Computed values

HfZrO4 in Pc, La on Hf's site next to Mg on Hf's site, polar orthorhombic phase, Hf and Zr in alternate (001) planes, charge 0, spin 1/2, about C1 symmetry, nucleus: Zr with 7 O at 2.04 to 2.30 Å, 2.1 Å from the atom with the most spin
functional: DD-PBE0 on HSE06 geometries
remark: a lower, rearranged state exists; the isotropic part is numerically unsure by about 3 MHz; the isotropic part lacks core polarization
isotropic component of the ⁹¹Zr hyperfine tensor: 8.82 MHz

m-zirconium oxide, substitutional Mg on the Zr site next to substitutional C on the O site, charge +1, spin 1/2, on the O site with 3 Zr at a mean 2.09 Å, about C1 symmetry, nucleus: Zr with 6 O at 2.02 to 2.33 Å and 1 C at 2.36 Å, 2.36 Å from the atom with the most spin
functional: hybrid DFT (HSE06)
remark: this charge is never the stable one; the isotropic part is numerically unsure by about 3 MHz; the isotropic part lacks core polarization
isotropic component of the ⁹¹Zr hyperfine tensor: -2.35 MHz